First-principles data

Q: What does PBEsol give for perovskite SrTiO3 with 1 Sc for Ti and 1 Nb for Ti in 8 formula units (lowest arrangement found, stress-free, space group P1, pseudocubic axes a ≤ b ≤ c) (remark: not checked against measurements; functionals give different space groups; the cell is polar, so this may be a frozen ferroelectric's response; omits the quantum motion that keeps real SrTiO3 non-polar; includes local shifts around the defects)?
A: The ionic dipole moment per unit volume from formal charges is 13.6 μC/cm².

Q: What does r2SCAN+rVV10 give for perovskite-structured CaTiO₃ ((001) film clamped to the lattice of SrMoO3, space group Pmn21, pseudocubic axes a ≤ b) (remark: not checked against measurements; the cell is polar, so this may be a frozen ferroelectric's response)?
A: The ionic dipole moment per unit volume from formal charges is 30.4 μC/cm².

Q: What does PBEsol give for perovskite SrTiO3 with 2 In for Ti and 1 O vacancy in 8 formula units (lowest arrangement found, stress-free, space group P1, pseudocubic axes a ≤ b ≤ c) (remark: not checked against measurements; the cell is polar, so this may be a frozen ferroelectric's response; omits the quantum motion that keeps real SrTiO3 non-polar; includes local shifts around the defects)?
A: The ionic dipole moment per unit volume from formal charges is 12.4 μC/cm².

Task: estimate the PBEsol result for perovskite-phase SrTiO₃ with 1 indium substituted for titanium and 1 hydrogen interstitial for every 8 formula units (most stable configuration found, fully relaxed, P1 symmetry, pseudocubic a ≤ b ≤ c) (remark: not checked against measurements; the cell is polar, so this may be a frozen ferroelectric's response; omits the quantum motion that keeps real SrTiO3 non-polar; includes local shifts around the defects).
Answer: ionic dipole moment per unit volume from formal charges 16.4 μC/cm²

Q: What does PBEsol give for TiO₂:Ca (rutile, 1 Ca_Ti + 1 V_O in 16 f.u.) (lowest arrangement found, stress-free, space group Fmm2, the ideal rutile cell's axes a ≤ b) (remark: not checked against measurements; the rutile cell can't hold a distortion that may lower it; the cell is polar, so this may be a frozen ferroelectric's response; undoped rutile TiO2 comes out much too soft; includes local shifts around the defects)?
A: The ionic dipole moment per unit volume from formal charges is 14.1 μC/cm².

Q: What does LDA give for rutile-phase TiO₂ with 1 substitutional Sn on the Ti sublattice per 16-formula-unit supercell (stress-free, space group Fmmm, the ideal rutile cell's axes a ≤ b) (remark: not checked against measurements; functionals disagree on whether it's polar; undoped rutile TiO2 comes out much too soft; includes local shifts around the defects)?
A: The ionic dipole moment per unit volume from formal charges is 0.0 μC/cm².

Q: What does PBEsol give for perovskite-phase SrHfO₃ with 1 aluminum substituted for hafnium and 1 hydrogen interstitial for every 8 formula units (most stable configuration found, fully relaxed, P1 symmetry, pseudocubic a ≤ b ≤ c) (remark: not checked against measurements; the cell is polar, so this may be a frozen ferroelectric's response; includes local shifts around the defects)?
A: The ionic dipole moment per unit volume from formal charges is 2.6 μC/cm².

Q: What does LDA give for rutile-structured TiO₂ with 1 aluminum substituted for titanium and 1 interstitially incorporated hydrogen per 8 formula units (lowest-energy configuration found, (110) film epitaxially strained to IrO₂, space group P1, axes of the ideal rutile cell with a ≤ b) (remark: not checked against measurements; the cell is polar, so this may be a frozen ferroelectric's response; undoped rutile TiO2 comes out much too soft; includes local shifts around the defects)?
A: The ionic dipole moment per unit volume from formal charges is 34.0 μC/cm².

Task: estimate the r2SCAN+rVV10 result for perovskite BaTiO₃ with 1 substitutional Ba_Ti and 1 V_O in 8 formula units (most favorable arrangement found, cell and ions relaxed, space group Cm (No. 8), referred to pseudo-cubic axes a ≤ b ≤ c) (remark: not checked against measurements; an anion lies between two sites, so this means little; the cell is polar, so this may be a frozen ferroelectric's response; includes local shifts around the defects).
Answer: ionic dipole moment per unit volume from formal charges 33.9 μC/cm²

Task: estimate the r2SCAN+rVV10 result for TiO₂ in the rutile structure with W on 1 of the Ti sites and N on 2 of the O sites in 8 formula units (lowest-energy config. found, stress = 0, SG Cm, ideal rutile axes, a ≤ b) (remark: not checked against measurements; the cell is polar, so this may be a frozen ferroelectric's response; undoped rutile TiO2 comes out much too soft; includes local shifts around the defects).
Answer: ionic dipole moment per unit volume from formal charges 19.3 μC/cm²

Q: What does r2SCAN+rVV10 give for perovskite BaTiO₃ with 1 substitutional Ti_Ba and 1 V_Ba in 8 formula units (most stable configuration found, stress-free, Pm symmetry, pseudocubic setting (a ≤ b ≤ c)) (remark: not checked against measurements; the cell is polar, so this may be a frozen ferroelectric's response; includes local shifts around the defects)?
A: The ionic dipole moment per unit volume from formal charges is 60.3 μC/cm².

Q: What does r2SCAN+rVV10 give for TiO₂:Al (rutile, 2 Al_Ti + 1 V_O in 8 f.u.) (lowest-energy configuration found, (110) film epitaxially strained to MoO₂, space group P1, axes of the ideal rutile cell with a ≤ b) (remark: not checked against measurements; the cell is polar, so this may be a frozen ferroelectric's response; undoped rutile TiO2 comes out much too soft; includes local shifts around the defects)?
A: The ionic dipole moment per unit volume from formal charges is 11.5 μC/cm².